Simulation summary

compound, symmetry, method, theoretical band gap [eV]
FeCoNiAu3, Pm, HSE06, 0.00